Calculated properties

crystal, case, theory, remark, residual N vacancy count, residual Si vacancy count
silicon nitride, "primary N recoil, β-Si3N4, site on a C3 axis, CN = 3 (Si), 182-atom cell, T = 0 K, E_PKA = 14.3 eV, initial velocity ≈3° off [-1010], 50° from a PKA→neighbor bond, impact parameter b = 1.3 Å to Si at 1.1 Å along the path, one MD run", r2SCAN molecular dynamics, may depend on what counts as a vacant site, 0.00, 0.00